| compound | case | method | remark | share of the conduction band edge on Ge [%] | spin splitting of the conduction band edge (minority minus majority) [eV] |
|---|---|---|---|---|---|
| AlAs (space group F-43m) doped with Ge to 1.4×10²¹ cm⁻³ (6.25% substitution of Al) | regularly spaced neutral dopants, constrained to the pristine r2SCAN cell, no SO coupling | LAK on r2SCAN geometries | not checked against measurements | 7.4 | 0.042 |